Relaxed structures from a DFT study of Al on Si's site at the C core of the Frank partial of vacancy type in SiC (P63mc)

They can include metastable forms and reference structures, such as a clean host or a free molecule. Learned potentials proposed many of the starting structures, and made any amorphous part.

The defect in the dipole's cell (AlC360Si359, net moment 1 μB), relaxed in r2SCAN:
720
Lattice="15.9459 -19.0004 0.0069 16.0182 19.0004 0.1043 0 0 12.3107" pbc="T T T"
C 15.936 -9.073 0.031
Si 19.473 -8.434 0.048
Si 10.663 -5.578 0.024
C 21.252 -8.995 0.051
C 14.198 -6.488 0.052
C 19.482 -6.546 0.072
Si 15.983 -5.93 0.07
Si 21.236 -5.865 0.075
C 16.034 -4.059 0.107
C 21.254 -4 0.095
C 10.725 -3.711 0.084
Si 17.797 -3.438 0.111
Si 12.555 -3.342 0.111
C 8.991 2.869 0.115
Si 21.249 3.99 0.147
C 10.689 5.606 0.115
Si 7.114 5.751 0.064
C 16.011 5.929 0.124
C 21.275 5.85 0.107
Si 12.46 6.376 0.119
Si 17.771 6.571 0.116
C 7.126 7.656 0.063
C 12.468 8.253 0.096
C 17.767 8.462 0.092
Si 10.66 8.682 0.086
Si 15.992 9.079 0.091
C 10.662 10.563 0.065
C 17.875 -1.565 0.152
C 12.694 -1.513 0.191
Si 10.986 -0.876 0.246
Si 16.135 -0.936 0.163
Si 21.36 -0.914 0.152
C 16.128 0.929 0.195
Si 14.394 1.55 0.208
Si 19.541 1.551 0.224
C 14.295 3.409 0.163
C 19.493 3.421 0.157
Si 10.738 3.751 0.152
Si 16.035 4.057 0.154
C 11.048 0.914 0.295
C 21.277 0.915 0.305
Si 9.237 1.039 0.394
Si 6.336 0.238 1.209
C 4.49 -0.357 1.345
C 25.258 0.461 1.345
C 7.999 -3.327 1.419
C 2.625 -2.901 1.444
Si 4.458 -2.313 1.413
Si 0.787 0.325 1.423
C 16.781 -16.751 1.467
C 18.615 -14.198 1.517
C 13.232 -14.037 1.499
Si 15.029 -13.487 1.511
Si 20.402 -13.513 1.544
C 15.041 -11.569 1.542
C 9.73 -11.1 1.518
Si 13.285 -10.822 1.536
C 7.943 -8.393 1.504
Si 11.515 -8.149 1.54
C 6.165 -5.678 1.477
Si 7.973 -5.234 1.463
Si 24.229 -1.103 1.539
C 30.89 -0.305 1.536
Si 27.185 0.532 1.478
C 6.347 2.29 1.472
Si 2.661 2.88 1.466
C 20.4 -11.585 1.572
Si 18.606 -10.994 1.56
C 18.598 -9.095 1.581
C 13.268 -8.931 1.556
C 23.924 -8.747 1.6
Si 16.83 -8.456 1.577
Si 22.118 -8.305 1.595
C 16.846 -6.567 1.605
C 22.118 -6.437 1.61
C 11.526 -6.268 1.561
Si 18.611 -5.937 1.615
Si 13.343 -5.834 1.595
Si 23.865 -5.711 1.6
C 18.649 -4.064 1.643
C 13.406 -3.984 1.644
C 23.844 -3.891 1.598
Si 20.398 -3.405 1.643
Si 9.815 -3.025 1.618
Si 25.496 -2.977 1.592
C 29.106 -2.933 1.567
C 27.364 2.521 1.561
Si 29.186 3.027 1.574
Si 8.035 3.312 1.627
Si 23.877 3.8 1.577
C 8.028 5.219 1.615
C 23.932 5.646 1.588
Si 25.753 6.004 1.601
Si 9.777 6.099 1.645
Si 20.415 6.509 1.644
C 9.796 7.981 1.627
Si 7.981 8.376 1.604
C 15.123 8.422 1.635
C 20.417 8.39 1.622
Si 23.992 8.721 1.609
Si 13.33 8.942 1.631
Si 18.655 9.078 1.625
C 13.318 10.841 1.608
C 18.64 10.976 1.607
Si 11.51 11.299 1.601
Si 22.201 11.413 1.602
Si 16.858 11.634 1.604
C 11.494 13.214 1.589
C 16.839 13.556 1.583
Si 13.216 14.088 1.581
Si 18.638 14.173 1.575
Si 14.968 16.755 1.554
Si 15.188 -3.42 1.653
C 15.28 -1.554 1.7
C 20.492 -1.544 1.684
Si 13.555 -0.917 1.727
Si 18.734 -0.937 1.695
Si 16.962 1.562 1.733
C 11.681 3.32 1.704
C 16.897 3.438 1.696
C 22.092 3.359 1.691
Si 13.414 3.991 1.696
Si 18.643 4.056 1.692
C 13.372 5.841 1.663
C 18.641 5.931 1.659
Si 15.127 6.537 1.658
C 9.938 -1.184 1.818
C 13.572 0.925 1.757
C 18.698 0.927 1.753
Si 11.836 1.507 1.807
Si 22.168 1.514 1.883
C 8.764 -0.103 2.064
C 7.3 -0.571 2.576
Si 24.478 1.276 2.831
Si 7.181 -2.529 2.901
Si 3.561 0.307 2.917
C 14.039 -16.691 3.003
Si 15.87 -16.096 3.011
C 15.912 -14.171 3.045
Si 12.381 -13.297 3.043
Si 8.846 -7.854 3.041
C 8.836 -5.956 3.02
Si 5.314 -4.951 3.008
C 5.343 -3.004 2.968
C 1.717 -0.324 2.953
C 28.057 -0.269 3.039
C 3.584 2.239 2.996
Si 5.398 2.914 3.02
Si 17.709 -13.554 3.059
C 17.716 -11.635 3.092
C 12.383 -11.384 3.07
Si 15.941 -10.968 3.086
Si 21.263 -10.882 3.119
Si 10.636 -10.57 3.061
C 15.937 -9.074 3.109
C 21.252 -8.995 3.128
C 10.601 -8.68 3.072
Si 14.179 -8.367 3.102
Si 19.473 -8.433 3.126
Si 24.798 -8.04 3.14
C 14.2 -6.489 3.13
C 24.799 -6.17 3.138
Si 15.985 -5.93 3.148
Si 10.663 -5.577 3.099
Si 26.52 -5.268 3.134
Si 22.992 -3.317 3.136
C 26.491 -3.338 3.128
Si 28.155 -2.333 3.1
C 23.156 -1.421 3.111
Si 29.958 0.357 3.071
C 24.698 3.093 3.094
Si 26.543 3.326 3.111
C 5.38 4.875 3.075
C 26.601 5.247 3.135
Si 7.114 5.75 3.14
Si 23.074 6.329 3.139
C 7.126 7.655 3.14
C 23.075 8.201 3.146
C 10.662 10.563 3.142
C 21.303 10.845 3.144
C 15.973 10.981 3.147
Si 14.174 11.553 3.142
Si 19.538 11.586 3.141
C 14.145 13.494 3.122
C 19.527 13.506 3.12
Si 15.928 14.188 3.118
C 15.9 16.118 3.095
Si 17.727 16.749 3.084
C 19.482 -6.546 3.15
Si 21.236 -5.865 3.153
C 16.037 -4.06 3.184
C 21.254 -4 3.173
C 10.714 -3.709 3.153
Si 17.799 -3.438 3.189
Si 12.553 -3.341 3.186
C 17.876 -1.565 3.229
Si 16.137 -0.936 3.241
Si 21.36 -0.914 3.23
C 8.992 2.871 3.193
C 14.296 3.409 3.24
C 19.493 3.421 3.235
Si 10.739 3.752 3.23
Si 21.249 3.99 3.225
Si 16.035 4.057 3.231
C 10.689 5.607 3.192
C 21.275 5.85 3.184
C 16.011 5.93 3.201
Si 12.46 6.377 3.196
Si 17.772 6.572 3.194
C 12.468 8.254 3.174
C 17.768 8.463 3.169
Si 10.66 8.682 3.163
Si 21.321 8.956 3.156
Si 15.992 9.079 3.169
C 12.693 -1.513 3.268
Si 10.986 -0.874 3.326
C 16.129 0.929 3.272
Si 14.395 1.55 3.286
Si 19.541 1.551 3.301
C 11.048 0.915 3.371
C 21.277 0.915 3.383
Si 9.239 1.043 3.476
Si 6.333 0.243 4.299
C 4.489 -0.356 4.426
C 25.258 0.461 4.422
C 16.78 -16.751 4.544
Si 7.973 -5.231 4.54
C 7.997 -3.323 4.473
C 2.625 -2.9 4.521
Si 4.458 -2.312 4.501
Si 0.785 0.325 4.501
C 6.346 2.294 4.55
Si 2.659 2.881 4.543
C 18.615 -14.197 4.594
C 13.232 -14.037 4.577
Si 15.03 -13.487 4.589
Si 20.401 -13.51 4.62
C 15.041 -11.569 4.619
C 20.399 -11.583 4.648
C 9.73 -11.1 4.596
Si 18.605 -10.993 4.637
Si 13.285 -10.822 4.614
C 13.267 -8.931 4.633
C 7.944 -8.392 4.578
Si 11.515 -8.149 4.618
C 11.525 -6.267 4.636
C 6.165 -5.676 4.555
C 29.106 -2.933 4.642
Si 24.229 -1.103 4.617
C 30.89 -0.305 4.613
Si 27.185 0.532 4.555
C 27.364 2.521 4.639
Si 14.968 16.755 4.63
C 18.598 -9.095 4.658
C 23.924 -8.747 4.677
Si 16.83 -8.456 4.655
Si 22.118 -8.305 4.673
C 16.846 -6.567 4.683
C 22.118 -6.437 4.688
Si 18.611 -5.937 4.693
Si 13.343 -5.834 4.671
Si 23.865 -5.711 4.678
C 18.649 -4.064 4.722
C 13.407 -3.984 4.717
C 23.844 -3.891 4.676
Si 15.188 -3.42 4.728
Si 20.398 -3.405 4.721
Si 9.813 -3.024 4.696
Si 25.496 -2.977 4.67
Si 29.186 3.027 4.651
Si 8.035 3.315 4.705
Si 23.877 3.8 4.655
C 8.027 5.221 4.692
C 23.932 5.646 4.666
C 13.373 5.841 4.74
C 18.641 5.931 4.736
Si 25.753 6.004 4.679
Si 9.777 6.1 4.723
Si 15.127 6.537 4.736
Si 20.415 6.509 4.721
C 9.796 7.982 4.705
Si 7.981 8.376 4.681
C 15.123 8.422 4.712
C 20.417 8.39 4.7
Si 23.992 8.722 4.686
Si 13.33 8.942 4.708
Si 18.655 9.078 4.703
C 13.318 10.841 4.685
C 18.64 10.976 4.684
Si 11.51 11.299 4.679
Si 22.202 11.414 4.681
Si 16.858 11.634 4.681
C 11.494 13.214 4.666
C 16.839 13.556 4.66
Si 13.216 14.088 4.658
Si 18.639 14.173 4.655
C 15.28 -1.554 4.777
C 20.492 -1.544 4.762
Si 13.555 -0.917 4.805
Si 18.734 -0.937 4.773
C 13.573 0.926 4.834
C 18.698 0.927 4.83
Si 16.962 1.562 4.811
C 11.682 3.321 4.781
C 16.897 3.438 4.774
C 22.092 3.359 4.768
Si 13.414 3.991 4.774
Si 18.643 4.056 4.769
C 9.937 -1.183 4.895
Si 11.838 1.508 4.885
Si 22.168 1.514 4.961
C 8.765 -0.103 5.141
C 7.308 -0.571 5.652
Si 24.478 1.276 5.909
C 5.344 -3.003 6.048
Si 7.191 -2.541 5.989
C 1.713 -0.323 6.03
Si 3.557 0.308 5.997
C 14.039 -16.691 6.081
Si 15.871 -16.097 6.089
C 15.912 -14.171 6.123
Si 17.71 -13.553 6.137
Si 12.381 -13.297 6.121
C 12.384 -11.384 6.148
Si 10.637 -10.569 6.138
C 10.603 -8.681 6.149
Si 8.848 -7.854 6.116
C 8.839 -5.964 6.092
Si 5.314 -4.948 6.09
C 28.058 -0.269 6.116
Si 29.958 0.356 6.149
C 3.582 2.243 6.072
Si 5.393 2.929 6.095
C 5.377 4.884 6.149
C 17.716 -11.635 6.169
Si 15.941 -10.968 6.164
Si 21.262 -10.882 6.197
C 15.936 -9.073 6.187
C 21.252 -8.995 6.206
Si 14.178 -8.366 6.18
Si 19.473 -8.433 6.204
Si 24.798 -8.04 6.218
C 14.199 -6.488 6.208
C 19.482 -6.546 6.228
C 24.799 -6.17 6.216
Si 15.983 -5.93 6.225
Si 21.236 -5.866 6.23
Si 10.662 -5.575 6.175
Si 26.52 -5.268 6.212
C 10.727 -3.709 6.222
Si 22.992 -3.317 6.214
C 26.492 -3.338 6.205
Si 28.156 -2.333 6.177
C 23.156 -1.421 6.188
C 24.698 3.093 6.172
Si 26.543 3.326 6.189
C 26.601 5.247 6.213
Si 7.114 5.753 6.218
Si 23.074 6.33 6.217
C 7.126 7.657 6.217
C 23.076 8.203 6.224
C 17.767 8.462 6.246
Si 10.66 8.683 6.241
Si 21.321 8.957 6.234
Si 15.992 9.079 6.246
C 10.662 10.563 6.22
C 21.303 10.846 6.222
C 15.973 10.981 6.224
Si 14.174 11.553 6.219
Si 19.538 11.587 6.22
C 14.144 13.494 6.199
C 19.526 13.507 6.198
Si 15.926 14.188 6.195
C 15.895 16.118 6.17
Si 17.72 16.748 6.161
C 16.034 -4.059 6.262
C 21.254 -4 6.251
Si 17.797 -3.438 6.267
Si 12.556 -3.341 6.259
C 17.875 -1.565 6.307
C 12.693 -1.512 6.344
Si 16.136 -0.936 6.318
Si 21.36 -0.914 6.307
C 16.128 0.929 6.35
C 8.993 2.875 6.269
C 14.295 3.409 6.318
C 19.493 3.421 6.313
Si 10.739 3.753 6.307
Si 21.249 3.99 6.303
Si 16.035 4.057 6.309
C 10.69 5.607 6.27
C 16.011 5.929 6.279
C 21.275 5.85 6.262
Si 12.46 6.377 6.274
Si 17.771 6.571 6.271
C 12.468 8.254 6.252
Si 10.984 -0.875 6.406
C 11.051 0.916 6.445
Si 14.394 1.55 6.364
Si 19.541 1.551 6.379
C 21.277 0.915 6.461
Si 9.242 1.049 6.558
Si 6.318 0.282 7.376
C 8.029 -3.353 7.496
C 4.483 -0.351 7.503
C 25.258 0.461 7.5
C 16.78 -16.751 7.622
C 6.163 -5.675 7.634
Si 7.972 -5.217 7.607
C 2.61 -2.9 7.591
Si 4.45 -2.321 7.589
Si 0.785 0.324 7.58
Si 27.185 0.532 7.633
C 6.337 2.319 7.616
Si 2.66 2.882 7.622
C 18.615 -14.197 7.672
C 13.232 -14.037 7.655
Si 15.03 -13.487 7.667
Si 20.401 -13.511 7.699
C 15.041 -11.569 7.697
C 20.4 -11.584 7.727
C 9.73 -11.099 7.674
Si 18.605 -10.994 7.716
Si 13.285 -10.822 7.691
C 18.598 -9.095 7.736
C 13.267 -8.93 7.711
Si 16.829 -8.456 7.733
C 7.944 -8.388 7.656
Si 11.513 -8.147 7.695
C 11.522 -6.266 7.714
Si 13.34 -5.833 7.749
Si 25.497 -2.977 7.747
C 29.106 -2.933 7.721
Si 24.229 -1.103 7.695
C 30.889 -0.306 7.691
C 27.365 2.521 7.717
Si 29.186 3.027 7.729
Si 23.877 3.801 7.732
C 23.932 5.646 7.744
C 11.494 13.213 7.744
C 16.836 13.554 7.737
Si 13.216 14.088 7.735
Si 18.635 14.173 7.733
Si 14.968 16.754 7.708
C 23.924 -8.747 7.755
Si 22.118 -8.305 7.751
C 16.845 -6.567 7.761
C 22.118 -6.437 7.766
Si 18.611 -5.937 7.77
Si 23.865 -5.711 7.756
C 18.648 -4.064 7.799
C 13.402 -3.983 7.796
C 23.844 -3.891 7.753
Si 15.185 -3.42 7.807
Si 20.398 -3.405 7.798
Si 9.801 -3.024 7.76
C 20.492 -1.544 7.84
Si 8.032 3.318 7.78
C 22.093 3.359 7.846
Si 18.643 4.056 7.847
C 8.027 5.224 7.77
C 13.372 5.841 7.818
C 18.641 5.931 7.814
Si 25.753 6.005 7.756
Si 9.777 6.101 7.8
Si 15.127 6.537 7.814
Si 20.415 6.509 7.799
C 9.796 7.982 7.782
Si 7.981 8.376 7.759
C 15.123 8.422 7.79
C 20.416 8.39 7.777
Si 23.993 8.725 7.764
Si 13.33 8.942 7.786
Si 18.655 9.077 7.78
C 13.318 10.841 7.763
C 18.639 10.973 7.76
Si 11.51 11.299 7.756
Si 22.201 11.42 7.759
Si 16.857 11.633 7.759
C 15.279 -1.554 7.855
Si 13.553 -0.917 7.882
Si 18.733 -0.937 7.851
C 13.571 0.925 7.912
C 18.698 0.927 7.908
Si 16.961 1.562 7.888
C 11.68 3.321 7.859
C 16.897 3.438 7.852
Si 13.413 3.991 7.852
C 9.93 -1.177 7.968
Si 11.834 1.507 7.964
Si 22.168 1.514 8.039
C 8.767 -0.061 8.199
C 7.3 -0.457 8.727
Si 24.479 1.276 8.986
C 5.263 -3.026 9.126
Al 7.185 -2.498 9.073
C 1.714 -0.324 9.109
Si 3.559 0.308 9.074
C 14.039 -16.691 9.158
Si 15.871 -16.097 9.167
C 15.912 -14.171 9.201
Si 17.71 -13.553 9.216
Si 12.381 -13.296 9.199
C 17.716 -11.635 9.247
C 12.383 -11.384 9.226
Si 15.941 -10.968 9.242
Si 10.636 -10.568 9.216
C 10.601 -8.679 9.227
Si 8.846 -7.846 9.195
C 8.834 -5.953 9.174
Si 5.301 -4.933 9.163
C 28.058 -0.269 9.194
Si 29.959 0.356 9.227
C 3.583 2.243 9.152
Si 5.397 2.923 9.177
C 24.698 3.093 9.25
C 5.379 4.881 9.231
Si 17.722 16.747 9.24
Si 21.263 -10.882 9.275
C 15.936 -9.073 9.264
C 21.252 -8.995 9.284
Si 14.178 -8.366 9.257
Si 19.473 -8.433 9.282
Si 24.798 -8.04 9.295
C 14.198 -6.488 9.285
C 19.482 -6.546 9.306
C 24.799 -6.17 9.294
Si 15.983 -5.93 9.303
Si 21.236 -5.866 9.308
Si 10.657 -5.572 9.252
Si 26.52 -5.268 9.29
C 16.033 -4.059 9.34
C 21.254 -4 9.328
C 10.711 -3.706 9.304
Si 17.796 -3.438 9.345
Si 12.547 -3.34 9.338
Si 22.992 -3.317 9.292
C 26.492 -3.339 9.283
Si 28.156 -2.333 9.255
C 23.156 -1.421 9.266
C 8.987 2.875 9.348
Si 26.543 3.326 9.266
C 26.601 5.247 9.29
C 10.689 5.607 9.348
Si 7.114 5.752 9.297
C 21.276 5.85 9.34
Si 23.074 6.33 9.294
Si 17.771 6.571 9.349
C 7.126 7.657 9.296
C 23.076 8.203 9.301
C 12.468 8.253 9.329
C 17.767 8.462 9.324
Si 10.66 8.683 9.319
Si 21.321 8.958 9.311
Si 15.992 9.079 9.324
C 10.662 10.563 9.298
C 21.301 10.845 9.299
C 15.973 10.98 9.302
Si 14.174 11.553 9.297
Si 19.534 11.585 9.297
C 14.144 13.493 9.278
C 19.517 13.494 9.275
Si 15.926 14.187 9.273
C 15.896 16.117 9.251
C 17.875 -1.565 9.385
C 12.69 -1.511 9.421
Si 16.135 -0.936 9.396
Si 21.36 -0.914 9.385
C 16.128 0.929 9.428
Si 14.393 1.55 9.442
C 14.295 3.409 9.396
C 19.493 3.421 9.39
Si 10.736 3.751 9.385
Si 21.249 3.99 9.38
Si 16.034 4.057 9.387
C 16.011 5.929 9.357
Si 12.459 6.377 9.352
Si 10.979 -0.876 9.478
C 11.048 0.915 9.528
C 21.277 0.915 9.539
Si 19.541 1.551 9.457
Si 9.235 1.048 9.628
Si 6.349 0.25 10.425
Si 4.446 -2.322 10.638
C 4.493 -0.355 10.576
C 25.258 0.461 10.578
C 16.78 -16.751 10.7
C 13.232 -14.037 10.732
Si 15.03 -13.487 10.744
C 7.945 -8.388 10.735
C 6.163 -5.678 10.708
Si 7.976 -5.232 10.708
C 8.038 -3.374 10.71
C 2.608 -2.901 10.685
Si 0.786 0.324 10.657
Si 27.185 0.532 10.711
C 6.345 2.302 10.708
Si 2.66 2.881 10.7
C 18.616 -14.197 10.751
Si 20.402 -13.512 10.778
C 15.041 -11.569 10.775
C 20.4 -11.585 10.805
C 9.73 -11.099 10.751
Si 18.606 -10.994 10.793
Si 13.285 -10.822 10.769
C 18.598 -9.095 10.814
C 13.267 -8.93 10.788
C 23.924 -8.747 10.833
Si 16.829 -8.456 10.81
Si 22.118 -8.305 10.828
Si 11.513 -8.147 10.773
C 16.845 -6.567 10.838
C 22.118 -6.437 10.844
C 11.522 -6.266 10.792
Si 18.611 -5.937 10.848
Si 13.339 -5.833 10.826
Si 23.865 -5.711 10.834
C 23.844 -3.891 10.831
Si 25.497 -2.977 10.825
C 29.106 -2.933 10.799
Si 24.229 -1.103 10.772
C 30.89 -0.306 10.769
C 27.365 2.521 10.794
Si 29.186 3.027 10.807
Si 23.877 3.801 10.81
C 8.027 5.222 10.849
C 23.932 5.646 10.821
Si 25.753 6.004 10.834
Si 7.981 8.376 10.837
Si 23.993 8.725 10.841
C 13.318 10.841 10.841
C 18.639 10.973 10.841
Si 11.51 11.299 10.834
Si 22.2 11.418 10.834
Si 16.857 11.633 10.837
C 11.494 13.213 10.822
C 16.835 13.554 10.817
Si 13.216 14.088 10.813
Si 18.634 14.172 10.807
Si 14.968 16.754 10.787
C 18.648 -4.064 10.877
C 13.401 -3.983 10.874
Si 15.184 -3.42 10.884
Si 20.398 -3.405 10.876
Si 9.814 -3.034 10.862
C 15.279 -1.554 10.933
C 20.492 -1.544 10.918
Si 18.733 -0.937 10.928
Si 8.031 3.316 10.861
C 11.681 3.32 10.937
C 16.897 3.438 10.929
C 22.093 3.359 10.924
Si 13.413 3.991 10.929
Si 18.643 4.056 10.925
C 13.372 5.841 10.896
C 18.641 5.931 10.892
Si 9.777 6.1 10.878
Si 15.127 6.537 10.891
Si 20.415 6.509 10.876
C 9.796 7.982 10.86
C 15.123 8.422 10.868
C 20.416 8.39 10.855
Si 13.33 8.942 10.864
Si 18.655 9.077 10.859
C 9.943 -1.188 11.049
Si 13.552 -0.918 10.959
C 13.572 0.925 10.991
C 18.698 0.927 10.986
Si 11.835 1.507 11.041
Si 16.962 1.562 10.966
Si 22.168 1.514 11.116
C 8.77 -0.104 11.292
C 7.304 -0.574 11.799
Si 7.191 -2.546 12.129
Si 3.564 0.306 12.144
Si 24.478 1.276 12.064
C 14.039 -16.691 12.236
Si 15.871 -16.097 12.245
Si 5.314 -4.951 12.236
C 5.344 -3.006 12.199
C 1.716 -0.324 12.187
C 3.584 2.24 12.23
C 15.912 -14.171 12.278
Si 17.71 -13.554 12.293
Si 12.381 -13.297 12.276
C 17.716 -11.635 12.325
C 12.384 -11.384 12.303
Si 15.941 -10.968 12.319
Si 10.637 -10.57 12.293
C 10.603 -8.682 12.306
Si 14.178 -8.366 12.335
Si 8.848 -7.857 12.277
C 8.84 -5.969 12.261
Si 28.156 -2.333 12.333
C 23.156 -1.421 12.344
C 28.058 -0.269 12.272
Si 29.959 0.356 12.305
Si 5.398 2.917 12.253
C 24.698 3.093 12.327
Si 26.543 3.326 12.344
C 5.38 4.878 12.31
C 15.895 16.118 12.331
Si 17.72 16.748 12.318
Si 21.263 -10.882 12.353
Si 24.798 -8.04 12.373
C 24.799 -6.17 12.371
Si 26.52 -5.268 12.367
Si 22.992 -3.317 12.369
C 26.492 -3.338 12.361
C 26.601 5.247 12.368
Si 23.074 6.33 12.372
C 23.076 8.203 12.379
Si 21.321 8.957 12.389
C 21.303 10.845 12.376
C 15.973 10.981 12.38
Si 14.174 11.553 12.375
Si 19.538 11.586 12.374
C 14.144 13.494 12.356
C 19.526 13.506 12.352
Si 15.926 14.188 12.351
